DFT-r2SCAN gives Ni_Al substitution at the Σ3 (112)[1-10] STGB in CsCl-type RuAl (segregant areal density 1.15 nm^-2) (remark: a lower, rearranged form isn't counted) a shortest Ni-Al distance of 2.52 Å, a shortest Ni-Ru distance of 2.53 Å, a Bader charge of the Ni solute of -0.17 e and an expansion normal to the boundary, relative to the clean one of -0.03 Å.
DFT-r2SCAN predicts that substitutional Ni on the Al site at the Σ7(321)[-111] symmetric tilt grain boundary in CsCl-type NiAl (segregant areal density 1.09 nm^-2) has a shortest Ni-Al distance of 2.43 Å, a shortest Ni-Ni distance of 2.44 Å, a Bader charge of the Ni solute of -0.58 e and an expansion normal to the boundary, relative to the clean one of -0.04 Å.